A free-standing 2D crystal of Nb3Se8Ta was studied in rSCAN, where its density of states within about 0.4 eV of the Fermi level equals 0.645 states/eV per atom.
The (001) surface of Te (space group Pm-3m) (19.2 Å film) was studied in r2SCAN (remark: doubtful: it includes the strain energy of another functional's geometry), where its surface energy equals 0.17 J/m2.
the cinnabar-type mercury(II) selenide (10-10) surface (9.8 Å thick) was studied in PBEsol, where its ionization energy equals 5.62 eV. Experiment gives HgSe (F-43m) an ionisation energy of 5.8 eV (photoelectric threshold).
Within r²SCAN+D3(BJ), Ge_Ga in gallium monophosphide (GaP) (doped with 6.25% germanium) is found to have a theoretical widest gap near the Fermi level of 1.487 eV and a theoretical gap between filled and empty levels of 0.000 eV. When undoped GaP (zincblende, F-43m) is measured, the band gap is 2.25 eV (300 K).